* interstitial O near the interface of amorphous HfO2 on amorphous InGa3Zn2O8, 4.1 Å into the amorphous HfO2 from interface 2, bonded to 2 Hf + 1 O at charge 0, bonded to 5 Hf at charge -2: HSE06 (remark: one site in one model; shallow levels aren't counted; its depth differs with its charge) stable charge with the Fermi level at the VBM of amorphous InGa3Zn2O8 0.00 e, stable charge with the Fermi level at the CBM of amorphous InGa3Zn2O8 -2 e
* Zn_Al defect near the interface between amorphous Al2O3 and the amorphous InGa3Zn2O8 beneath it, z = 1.3 Å into a-Al2O3 (z = 0 at interface 2), bonding neighbors: 4 O: r2SCAN (remark: one site in one model; shallow levels aren't counted; a charge may be bound only by the small cell) stable charge with the Fermi level at the VBM of amorphous InGa3Zn2O8 0.00 e, stable charge with the Fermi level at the CBM of amorphous InGa3Zn2O8 -1 e